Crystal  Space group  Functional  Bulk modulus K [GPa]
Co2InSe2  I4/mmm  r2SCAN+rVV10  47
ZnBeSe2  No. 29  DFT-r2SCAN  71
Sr3GeO4(O2)  No. 60  DFT-r2SCAN  72
La3AsSe3  R3c  DFT-r2SCAN  65